Computed values

GGA-PBEsol gives random substitution of tantalum by silicon in tantalum nitride TaN [P-6m2] (12% of Ta sites, equivalent to 5.9 per 100 total lattice sites) a root-mean-square displacement of the atoms from their lattice sites of 0.20 Å and a largest principal strain against the perfect crystal at equal volume (in any cell, uncertain by up to 2 points) of 0.9 %.

GGA-PBEsol predicts that a random distribution of interstitial nitrogen in Rh [Fm-3m] (N_defects/N_sites = 12.0/100) has a root-mean-square displacement of the atoms from their lattice sites of 0.11 Å, a largest principal strain against the perfect crystal at equal volume (in any cell, uncertain by up to 2 points) of 0.4 % and a mean number of Rh neighbors of an interstitial of 5.9.

GGA-PBEsol gives random substitution of silicon by boron in nickel silicide NiSi2 [Fm-3m] (4% of Si sites, equivalent to 2.9 per 100 total lattice sites) a root-mean-square displacement of the atoms from their lattice sites of 0.05 Å and a largest principal strain against the perfect crystal at equal volume (in any cell, uncertain by up to 2 points) of 0.5 %.

GGA-PBEsol predicts that randomly placed Al atoms on Ru sites in Ru [P63/mmc] (3.1 per 100 lattice sites) has a root-mean-square displacement of the atoms from their lattice sites of 0.02 Å and a largest principal strain against the perfect crystal at equal volume (in any cell, uncertain by up to 2 points) of 0.2 %.

GGA-PBEsol gives random vacancies on the Si sublattice of platinum silicide PtSi [Pnma] (24% of Si sites, equivalent to 12.0 per 100 total lattice sites) (remark: the perfect host distorts too; part may come from the host's own distortion; a cell changed shape, which a film might not allow) a root-mean-square displacement of the atoms from their lattice sites of 0.21 Å and a largest principal strain against the perfect crystal at equal volume (in any cell, uncertain by up to 2 points) of 5.9 %.

GGA-PBEsol predicts that random substitution of titanium by silicon in titanium silicide TiSi [Pnma] (12% of Ti sites, equivalent to 6.2 per 100 total lattice sites) (remark: many defects may have changed form on relaxing) has a root-mean-square displacement of the atoms from their lattice sites of 0.29 Å and a largest principal strain against the perfect crystal at equal volume (in any cell, uncertain by up to 2 points) of 1.1 %.

GGA-PBEsol predicts that random substitution of iridium by aluminum in intermetallic IrAl [Pm-3m] (24% of Ir sites, equivalent to 11.8 per 100 total lattice sites) (remark: a cell changed shape, which a film might not allow) has a root-mean-square displacement of the atoms from their lattice sites of 0.17 Å and a largest principal strain against the perfect crystal at equal volume (in any cell, uncertain by up to 2 points) of 11.5 %.

GGA-PBEsol gives random substitution of silicon by carbon in tungsten silicide WSi2 [I4/mmm] (18% of Si sites, equivalent to 12.2 per 100 total lattice sites) (remark: the lattice partly rebuilt itself on relaxing; a cell changed shape, which a film might not allow; some light atoms bonded to each other) a root-mean-square displacement of the atoms from their lattice sites of 0.41 Å and a largest principal strain against the perfect crystal at equal volume (in any cell, uncertain by up to 2 points) of 3.8 %.

GGA-PBEsol gives disorder due to antisite defects in intermetallic RhAl [Pm-3m] (chemical long-range order 0.91 on a scale from 0 for random to 1 for ordered) a root-mean-square displacement of the atoms from their lattice sites of 0.08 Å and a largest principal strain against the perfect crystal at equal volume (in any cell, uncertain by up to 2 points) of 0.4 %.

GGA-PBEsol predicts that random vacancies on the Ni sublattice of nickel silicide Ni2Si [Pnma] (18% of Ni sites, equivalent to 12.0 per 100 total lattice sites) has a root-mean-square displacement of the atoms from their lattice sites of 0.18 Å and a largest principal strain against the perfect crystal at equal volume (in any cell, uncertain by up to 2 points) of 2.4 %.

GGA-PBEsol gives random substitution of nitrogen by chlorine in hafnium nitride HfN [Fm-3m] (12% of N sites, equivalent to 5.8 per 100 total lattice sites) a root-mean-square displacement of the atoms from their lattice sites of 0.16 Å and a largest principal strain against the perfect crystal at equal volume (in any cell, uncertain by up to 2 points) of 0.6 %.

GGA-PBEsol predicts that random vacancies on the Si sublattice of molybdenum silicide MoSi2 [I4/mmm] (9% of Si sites, equivalent to 5.8 per 100 total lattice sites) has a root-mean-square displacement of the atoms from their lattice sites of 0.07 Å and a largest principal strain against the perfect crystal at equal volume (in any cell, uncertain by up to 2 points) of 1.4 %.

GGA-PBEsol gives random substitution of tungsten by silicon in tungsten nitride W2N [I4_1/amd] (9% of W sites, equivalent to 6.2 per 100 total lattice sites) (remark: many defects may have changed form on relaxing) a root-mean-square displacement of the atoms from their lattice sites of 0.21 Å and a largest principal strain against the perfect crystal at equal volume (in any cell, uncertain by up to 2 points) of 1.2 %.

GGA-PBEsol predicts that randomly placed interstitial C atoms in NiSi [Pnma] (3.1 per 100 lattice sites, begun on the site that a learned potential chose) (remark: the interstitials may not be on their most stable site; many defects may have changed form on relaxing) has a root-mean-square displacement of the atoms from their lattice sites of 0.24 Å, a largest principal strain against the perfect crystal at equal volume (in any cell, uncertain by up to 2 points) of 2.8 %, a mean number of Si neighbors of an interstitial of 3.6 and a mean number of Ni neighbors of an interstitial of 2.

GGA-PBEsol predicts that random vacancies on the Mo sublattice of molybdenum silicide Mo5Si3 [I4/mcm] (10% of Mo sites, equivalent to 6.2 per 100 total lattice sites) has a root-mean-square displacement of the atoms from their lattice sites of 0.09 Å and a largest principal strain against the perfect crystal at equal volume (in any cell, uncertain by up to 2 points) of 0.5 %.

GGA-PBEsol predicts that random substitution of silicon by phosphorus in cobalt silicide CoSi [P2_13] (12% of Si sites, equivalent to 6.2 per 100 total lattice sites) has a root-mean-square displacement of the atoms from their lattice sites of 0.04 Å and a largest principal strain against the perfect crystal at equal volume (in any cell, uncertain by up to 2 points) of 0.2 %.

GGA-PBEsol predicts that randomly placed interstitial N atoms in Ti [P63/mmc] (6.2 per 100 lattice sites) has a root-mean-square displacement of the atoms from their lattice sites of 0.03 Å, a largest principal strain against the perfect crystal at equal volume (in any cell, uncertain by up to 2 points) of 0.2 % and a mean number of Ti neighbors of an interstitial of 6.

GGA-PBEsol gives randomly placed Al vacancies in Ni2Al3 [P-3m1] (12.0 per 100 lattice sites, or 20% of the Al sites) (remark: the lattice partly rebuilt itself on relaxing; a cell changed shape, which a film might not allow) a root-mean-square displacement of the atoms from their lattice sites of 1.15 Å and a largest principal strain against the perfect crystal at equal volume (in any cell, uncertain by up to 2 points) of 11.4 %.

GGA-PBEsol predicts that random vacancies on the Ti sublattice of titanium silicide TiSi2 [Fddd] (36% of Ti sites, equivalent to 11.9 per 100 total lattice sites) has a root-mean-square displacement of the atoms from their lattice sites of 0.25 Å and a largest principal strain against the perfect crystal at equal volume (in any cell, uncertain by up to 2 points) of 2.1 %.

GGA-PBEsol predicts that random vacancies on the Mo sublattice of intermetallic Al8Mo3 [C2/m] (22% of Mo sites, equivalent to 6.1 per 100 total lattice sites) has a root-mean-square displacement of the atoms from their lattice sites of 0.13 Å and a largest principal strain against the perfect crystal at equal volume (in any cell, uncertain by up to 2 points) of 3.0 %.

GGA-PBEsol predicts that random vacancies on the Al sublattice of intermetallic CuAl2 [I4/mcm] (9% of Al sites, equivalent to 6.2 per 100 total lattice sites) has a root-mean-square displacement of the atoms from their lattice sites of 0.09 Å and a largest principal strain against the perfect crystal at equal volume (in any cell, uncertain by up to 2 points) of 2.1 %.

GGA-PBEsol predicts that a random distribution of interstitial hydrogen in intermetallic RuAl [Pm-3m] (N_defects/N_sites = 2.8/100) has a root-mean-square displacement of the atoms from their lattice sites of 0.03 Å, a largest principal strain against the perfect crystal at equal volume (in any cell, uncertain by up to 2 points) of 0.1 %, a mean number of Al neighbors of an interstitial of 2 and a mean number of Ru neighbors of an interstitial of 2.

GGA-PBEsol gives random substitution of copper by aluminum in Cu [Fm-3m] (N_defects/N_sites = 12.0/100) a root-mean-square displacement of the atoms from their lattice sites of 0.05 Å and a largest principal strain against the perfect crystal at equal volume (in any cell, uncertain by up to 2 points) of 0.7 %.

GGA-PBEsol predicts that random substitution of titanium by silicon in titanium nitride TiN [Fm-3m] (6% of Ti sites, equivalent to 2.9 per 100 total lattice sites) has a root-mean-square displacement of the atoms from their lattice sites of 0.07 Å and a largest principal strain against the perfect crystal at equal volume (in any cell, uncertain by up to 2 points) of 0.2 %.